Computed values

Q: What does r2SCAN with spin-orbit coupling give for rhombohedral Al$_{8}$In$_{24}$AsP$_{31}$ (R3m, #160)?
A: The linear spin-splitting coefficient at the conduction band minimum (r2SCAN) is 0.00 eV Å, the Rashba character of the spin texture around the conduction band minimum in r²SCAN is 0.00 % and the valence-band-edge valley splitting calculated with r²SCAN is 0.000 meV.

Q: What does r²SCAN give for monoclinic Mo$_{2}$InCuO$_{8}$ (C2/c, #15)?
A: The G-modulus is 48 GPa and the Young's modulus is 128 GPa.

Task: estimate the r²SCAN result for orthorhombic Sn$_{3}$Co$_{2}$Fe (Cmmm, #65).
Answer: Wulff shape elongation 1.05, equilibrium crystal shape (ECS) flatness 1.032, Wulff area ratio A$_{hkl}$/A$_{total}$ for the dominant form 34 %, area-weighted mean surface energy from the Wulff construction 1.04 J/m2, formation energy E$_{f}$ of 5 nm NPs 0.204 eV per atom and Wulff crystal sphericity 0.93

Task: estimate the r2SCAN+U result for α-MoMnO$_{4}$ (C2/m, #12).
Answer: area-weighted mean surface energy from the Wulff construction 0.30 J/m2, Wulff area ratio A$_{hkl}$/A$_{total}$ for the dominant form 74 %, equilibrium crystal shape (ECS) flatness 1.03, Wulff shape elongation 1.67, Wulff crystal sphericity 0.79 and formation energy E$_{f}$ of 5 nm NPs -2.009 eV per atom

Q: What does the study of a defect (r2SCAN, against HSE06's band edges) give for Mn replacing Si in moissanite-6H (SiC)?
A: The mid-gap defect formation energy in the most favourable chemical-potential limit is 2.48 eV.

Task: estimate the HSE06 result for Zr7TiMo4O16(PO4)8 (P1).
Answer: calculated energy gap 4.6 eV

Task: estimate the r2SCAN+rVV10 result for orthorhombic Th$_{5}$Ge$_{4}$Se(105) surface (Immm, #71).
Answer: surface energy γ 1.1 J/m2

Task: estimate the r2SCAN+U result for Li4Mn2Si3O10 (C2/c).
Answer: calculated smallest valence-to-conduction band separation at the same k-point 3.40 eV

Q: What does r²SCAN give for orthorhombic ZrCrCuS$_{4}$ (Imma, #74)?
A: The volume is 19 Å^3/atom.

Task: estimate the r²SCAN result for a neutral O vacancy in orthorhombic Pd$_{2}$NiAgO$_{6}$ (Cmmm, #65).
Answer: vacancy-induced change in total magnetic moment 0.04 μ_B

Q: What does G0W0 with the Bethe-Salpeter equation (from r2SCAN) give for Na2Mo3Te3O16 (C2)?
A: The lowest G₀W₀-BSE excitation energy at Q = 0 is 3.46 eV and the calculated E$_{b}$ of the optical-gap exciton is 0.91 eV.

Task: estimate the r²SCAN result for tetragonal Ga$_{7}$Sr$_{2}$Li(112) surface (P-4m2, #115).
Answer: E$_{vac}$ − E$_{F}$ 3.7 eV

Q: What does r2SCANh give for BeCAs2 (I-42d)?
A: The heat of formation is 0.3 eV per atom.

Q: What does vdW-DF-cx give for rhombohedral Sb2Te3 (R-3m)?
A: The ρ is 6.53 g/cm³, the formation energy ΔE$_{cp}$ relative to the most competing phases is -31 meV/atom and the DOS(E$_{F}$) is 0.00 per eV per atom.
As measured, it has a density of 6.5 g/cm³ (rhombohedral).

Q: What does r2SCAN+rVV10 give for hexagonal K$_{7}$Cs$_{6}$(0001) surface (P6$_{3}$/mmc, #194)?
A: The E$_{vac}$ − E$_{F}$ is 2.0 eV.

Q: What does HSEsol give for monoclinic Ta$_{3}$LuO$_{9}$ (P2$_{1}$/m, #11)?
A: The calculated energy gap is 4.1 eV.